DFT results

Rb2GeSe2O8 (R-3m) | HSE06 | density: 4.289 g/cm³ | mean distance to the nearest neighbour: 1.856 Å | lattice constant a: 5.710 Å | lattice constant c: 21.78 Å | mean distance from the Ge site to its 6 nearest neighbours: 2.495 Å